Q: What does r2SCAN-D4//PBE0-D3(BJ) give for the gas-phase reaction MoO2Br2 → MoOBr2 + O (remark: not checked against measurements)?
A: The bond dissociation enthalpy at 298 K is 622.2 kJ/mol.

Q: What does PBE0-D3(BJ) give for the gas-phase reaction AlMe2(Me-amd) → AlMe(Me-amd) + Me (Me-amd: N,N'-dimethylacetamidinato) (remark: not checked against measurements)?
A: The bond dissociation enthalpy at 298 K is 343.0 kJ/mol and the reaction entropy at 298 K and 1 bar is 160 J/(mol K).

Task: estimate the CCSD(T)//PBE0-D3(BJ) result for the gas-phase reaction BiMe2(NH2) → BiMe2 + NH2 (remark: not checked against measurements).
Answer: bond dissociation enthalpy at 298 K 233.2 kJ/mol

Q: What does r2SCAN-D4//PBE0-D3(BJ) give for the gas-phase reaction Ti(NMe2)3(OCH2CF3) → Ti(NMe2)3 + OCH2CF3 (remark: not checked against measurements)?
A: The bond dissociation enthalpy at 298 K is 453.2 kJ/mol.

Task: estimate the CCSD(T)//PBE0-D3(BJ) result for the gas-phase reaction IrCp(C4H6) → IrCp + butadiene (C4H6: butadiene) (remark: not checked against measurements).
Answer: bond dissociation enthalpy at 298 K 464.7 kJ/mol

Q: What does r2SCAN-D4//PBE0-D3(BJ) give for the gas-phase reaction La(NEtMe)3 → La(NEtMe)2 + NEtMe (remark: not checked against measurements)?
A: The bond dissociation enthalpy at 298 K is 313.1 kJ/mol.

Task: estimate the PBE0-D3(BJ) result for the gas-phase reaction AlMe2(OPh) → AlMe2 + OPh (remark: not checked against measurements).
Answer: bond dissociation enthalpy at 298 K 404.7 kJ/mol and reaction entropy at 298 K and 1 bar 167 J/(mol K)

Q: What does ωB97M(2)//PBE0-D3(BJ) give for the gas-phase reaction SbH2(OMe) → SbH2 + OMe (remark: not checked against measurements)?
A: The bond dissociation enthalpy at 298 K is 273.6 kJ/mol.

Q: What does r2SCAN-D4//PBE0-D3(BJ) give for the gas-phase reaction Fe(acac)3 → Fe(acac)2 + acac (acac: acetylacetonato) (remark: not checked against measurements; a ground state's spin is unsure)?
A: The bond dissociation enthalpy at 298 K is 233.1 kJ/mol.

Task: estimate the CCSD(T)//PBE0-D3(BJ) result for the gas-phase reaction TaCl5(NHMe2) → TaCl5 + HNMe2 (remark: not checked against measurements).
Answer: bond dissociation enthalpy at 298 K 133.3 kJ/mol

Q: What does ωB97M(2)//PBE0-D3(BJ) give for the gas-phase reaction NiMe2(cod) → NiMe2 + cod (cod: 1,5-cyclooctadiene) (remark: not checked against measurements; far from the other functionals; a ground state's spin is unsure)?
A: The bond dissociation enthalpy at 298 K is 308.5 kJ/mol.

Q: What does ωB97M-V//PBE0-D3(BJ) give for the gas-phase reaction GaF3(py) → GaF3 + pyridine (py: pyridine) (remark: this method missed its lab check)?
A: The bond dissociation enthalpy at 298 K is 166.5 kJ/mol, the Gibbs energy of reaction at 298 K and 1 bar is 122 kJ/mol, the Gibbs energy of reaction at 500 K and 1 bar is 89 kJ/mol and the Gibbs energy of reaction at 700 K and 1 bar is 58 kJ/mol.

Q: What does CCSD(T)//PBE0-D3(BJ) give for the gas-phase reaction Lu(OH)3 → Lu(OH)2 + OH (remark: not checked against measurements)?
A: The bond dissociation enthalpy at 298 K is 499.2 kJ/mol.

Task: estimate the r2SCAN-D4//PBE0-D3(BJ) result for the gas-phase reaction SnCl3(NiPr2) → SnCl3 + NiPr2 (remark: not checked against measurements).
Answer: bond dissociation enthalpy at 298 K 213.1 kJ/mol

Q: What does CCSD(T)//PBE0-D3(BJ) give for the gas-phase reaction Cu(hfac)(PF3) → Cu(hfac) + PF3 (hfac: hexafluoroacetylacetonato)?
A: The bond dissociation enthalpy at 298 K is 139.5 kJ/mol.

Q: What does r2SCAN-D4//PBE0-D3(BJ) give for the gas-phase reaction BH(NMe2)2 → B(NMe2)2 + H (remark: not checked against measurements)?
A: The bond dissociation enthalpy at 298 K is 419.7 kJ/mol.

Task: estimate the ωB97M(2)//PBE0-D3(BJ) result for the gas-phase reaction Ge(NMe2)(OH)3 → Ge(OH)3 + NMe2 (remark: not checked against measurements).
Answer: bond dissociation enthalpy at 298 K 327.1 kJ/mol

Task: estimate the ωB97M-V//PBE0-D3(BJ) result for the gas-phase reaction ReCp(CO)2(PEt3) → ReCp(CO)2 + PEt3 (remark: not checked against measurements).
Answer: bond dissociation enthalpy at 298 K 300.5 kJ/mol, Gibbs energy of reaction at 298 K and 1 bar 240 kJ/mol, Gibbs energy of reaction at 500 K and 1 bar 198 kJ/mol and Gibbs energy of reaction at 700 K and 1 bar 155 kJ/mol

Task: estimate the ωB97M-V//PBE0-D3(BJ) result for the gas-phase reaction AlMe2(vinyl) → AlMe2 + vinyl (remark: not checked against measurements).
Answer: bond dissociation enthalpy at 298 K 392.6 kJ/mol, Gibbs energy of reaction at 298 K and 1 bar 344 kJ/mol, Gibbs energy of reaction at 500 K and 1 bar 310 kJ/mol and Gibbs energy of reaction at 700 K and 1 bar 276 kJ/mol

Task: estimate the PBE0-D3(BJ) result for the gas-phase reaction SnMe2(OH)2 → SnMe2(OH) + OH (remark: not checked against measurements).
Answer: bond dissociation enthalpy at 298 K 382.7 kJ/mol and reaction entropy at 298 K and 1 bar 157 J/(mol K)

Q: What does PBE0-D3(BJ) give for the gas-phase reaction NbCl4(OSiMe3) → NbCl4 + OSiMe3 (remark: not checked against measurements)?
A: The bond dissociation enthalpy at 298 K is 382.6 kJ/mol and the reaction entropy at 298 K and 1 bar is 187 J/(mol K).

Task: estimate the r2SCAN-D4//PBE0-D3(BJ) result for the gas-phase reaction NH2F → NHF + H (remark: not checked against measurements).
Answer: bond dissociation enthalpy at 298 K 356.9 kJ/mol

Q: What does ωB97M-V//PBE0-D3(BJ) give for the gas-phase reaction SiMe3F → SiMe3 + F?
A: The bond dissociation enthalpy at 298 K is 671.9 kJ/mol, the Gibbs energy of reaction at 298 K and 1 bar is 629 kJ/mol, the Gibbs energy of reaction at 500 K and 1 bar is 600 kJ/mol and the Gibbs energy of reaction at 700 K and 1 bar is 570 kJ/mol.

Task: estimate the ωB97M(2)//PBE0-D3(BJ) result for the gas-phase reaction SnCl2(NCMe) → SnCl2 + MeCN (NCMe: acetonitrile) (remark: not checked against measurements).
Answer: bond dissociation enthalpy at 298 K 54.9 kJ/mol

Task: estimate the r2SCAN-D4//PBE0-D3(BJ) result for the gas-phase reaction Te(OSiMe3)2 → Te(OSiMe3) + OSiMe3 (remark: not checked against measurements).
Answer: bond dissociation enthalpy at 298 K 276.6 kJ/mol

Q: What does ωB97M-V//PBE0-D3(BJ) give for the gas-phase reaction YCl2(NiPr2) → YCl2 + NiPr2 (remark: not checked against measurements)?
A: The bond dissociation enthalpy at 298 K is 385.5 kJ/mol, the Gibbs energy of reaction at 298 K and 1 bar is 331 kJ/mol, the Gibbs energy of reaction at 500 K and 1 bar is 291 kJ/mol and the Gibbs energy of reaction at 700 K and 1 bar is 252 kJ/mol.

Q: What does ωB97M-V//PBE0-D3(BJ) give for the gas-phase reaction Se(SiMe3)2 → Se(SiMe3) + SiMe3?
A: The bond dissociation enthalpy at 298 K is 347.3 kJ/mol, the Gibbs energy of reaction at 298 K and 1 bar is 292 kJ/mol, the Gibbs energy of reaction at 500 K and 1 bar is 252 kJ/mol and the Gibbs energy of reaction at 700 K and 1 bar is 213 kJ/mol.

Task: estimate the CCSD(T)//PBE0-D3(BJ) result for the gas-phase reaction Ir(MeCp)(C4H6) → Ir(C4H6) + MeCp (C4H6: butadiene) (remark: not checked against measurements).
Answer: bond dissociation enthalpy at 298 K 528.8 kJ/mol

Q: What does CCSD(T)//PBE0-D3(BJ) give for the gas-phase reaction AsMe2(iBu) → AsMe2 + iBu?
A: The bond dissociation enthalpy at 298 K is 266.7 kJ/mol.

Q: What does PBE0-D3(BJ) give for the gas-phase reaction MoO2Cl2(PH3) → MoO2Cl2 + PH3 (remark: this method missed its lab check)?
A: The bond dissociation enthalpy at 298 K is 26.0 kJ/mol and the reaction entropy at 298 K and 1 bar is 144 J/(mol K).

Q: What does r2SCAN-D4//PBE0-D3(BJ) give for the gas-phase reaction Zn(triaz)2 → Zn(triaz) + triaz (triaz: 1,3-diisopropyltriazenido) (remark: not checked against measurements)?
A: The bond dissociation enthalpy at 298 K is 330.1 kJ/mol.

Q: What does ωB97M(2)//PBE0-D3(BJ) give for the gas-phase reaction MgCp(NCO) → MgCp + NCO (remark: not checked against measurements)?
A: The bond dissociation enthalpy at 298 K is 464.8 kJ/mol.